Simulation summary

Q: What does PBEsol give for MgLuAlO4 in R3m?
A: The lowest optical-branch frequency at the BZ center (negative for an imaginary mode) is 115.1 1/cm.

Q: What does PET-MAD-S 1.6 (machine-learned potential) give for Ca substituting for Cu in Cu2CdGeTe4 in I-42m (1 in 8)?
A: The substitution energy is -2.03 eV.

Q: What does v2-sregTM give for the Sr-Ca-Zn compound SrCa2Zn2 in P4/mbm?
A: The electronic density of states near the Fermi level (within about 0.4 eV) is 0.792 states/eV per atom.

Task: estimate the HSE06 result for HfPt3Pd4 in Immm.
Answer: electronic density of states near the Fermi level (within about 0.2 eV) 0.511 states/eV per atom

Task: estimate the HSE06 result for the point defect v_{O}× (site 2 of 2) in NaCoNi2O6 (sodium cobalt nickel oxide) in C2/m (30 atoms per supercell).
Answer: calculated largest gap near E_F 1.310 eV and calculated energy separation between the highest filled and lowest empty states 1.310 eV

Task: estimate the PET-OMat-S (machine-learned potential) result for LaPdSi2 in Cmcm.
Answer: atomic volume 19.8 Å^3/atom

Q: What does HSE06 give for Ru substituting for Co (9-fold site) in HfCoAl in P31m (1 in 9) (remark: doubtful: it includes the strain energy of another functional's geometry)?
A: The substitution energy is -0.94 eV.

Task: estimate the r2SCAN result for a (100) slab of LaTiGe (lanthanum titanium germanide) in P4/nmm (d_slab = 8.2 Å).
Answer: magnetization M 0.34 μB per atom

Q: What does HSE06 give for a (001) slab of CoNi2Se4 (cobalt nickel selenide) in C2/m (d_slab = 15.9 Å)?
A: The calculated VBM–CBM gap is 0.00 eV.

Q: What does PBEsol give for the point defect v_{O}× in MgSc3O (magnesium scandium oxide) in Pm-3m (40 atoms per supercell)?
A: The electronic density of states near the Fermi level (within about 0.4 eV) is 0.836 states/eV per atom.

Task: estimate the r2SCAN result for InGaB4As6 in Cm (remark: doubtful).
Answer: electron effective mass m* 0.28 m₀

Q: What does PBEsol give for the (110) surface of Ti8Nb in I4/mmm (18.4 Å film)?
A: The E_vac − E_F is 4.28 eV.

Q: What does HSE06 give for Sn substituting for Ge in pyrite-type GeN2 in Pa-3 (1 in 8) (remark: doubtful: it includes the strain energy of another functional's geometry)?
A: The substitution energy is 1.32 eV.

Q: What does PBEsol give for a (100) slab of Pb3SnSe4 (lead tin selenide) in I4/mmm (d_slab = 9.1 Å)?
A: The E_surf is 0.25 J/m².

Task: estimate the LDA result for the yttrium selenide fluoride (101) surface in P4/nmm (d_slab = 10.1 Å).
Answer: electron affinity (EA) 3.02 eV

Q: What does LDA give for InGa2AlP4 (indium gallium aluminum phosphide) in I-4?
A: The calculated largest gap near E_F is 1.518 eV and the calculated energy separation between the highest filled and lowest empty states is 1.518 eV.